{"compound": "Si(O)(O)–O–Si(CH2) dimer terminated by F (left) and CH3 (right) at +1% strain", "method": "VASP (PBE, half hole)", "O 1s BE shift [eV]": -0.08, "Si 2p CLS (right atom) [eV]": 1.23}
{"compound": "H3CO–Si(O)(O)–Si(O)–NH2 dimers at +1.5% strain", "method": "VASP (PBE, half hole)", "O 1s BE shift [eV]": 0.40, "Si 2p chemical shift for the left atom [eV]": 2.49}
{"compound": "H3CO-Si(O)(O)-Si-OH dimer structure at ε = +2%", "method": "VASP (PBE, half hole)", "O 1s BE shift [eV]": 0.30, "Si 2p chemical shift for the left atom [eV]": 2.44}
{"compound": "H2N–Si–Si(O)–OH surface dimer under +0.5% strain", "method": "VASP (PBE, initial state)", "O 1s BE shift [eV]": -0.15, "Si 2p CLS (right atom) [eV]": 0.56}
{"compound": "Br–Si–Si–OH dimers at +0.5% strain", "method": "r²SCAN ΔSCF with a full core hole", "O 1s BE shift [eV]": -0.22, "Si 2p chemical shift for the left atom [eV]": 0.65}
{"compound": "H3CO–Si–CH2–Si(O)–NH2 dimer configuration (strain = +2%)", "method": "VASP (PBE, half hole)", "O 1s BE shift [eV]": 0.01, "N 1s BE shift [eV]": 0.06, "Si 2p chemical shift for the left atom [eV]": 1.16, "Si 2p CLS (right atom) [eV]": 1.19}
{"compound": "H3CO–Si(NH)(O)–S–Si–H surface dimer under +1.5% strain", "method": "VASP (PBE, half hole)", "O 1s BE shift [eV]": 0.29, "Si 2p chemical shift for the left atom [eV]": 3.08}
{"compound": "HO-Si(O)-O-Si-SH dimer model with +0.5% imposed strain", "method": "VASP (PBE, half hole)", "O 1s BE shift [eV]": -0.28, "Si 2p CLS (right atom) [eV]": 1.53}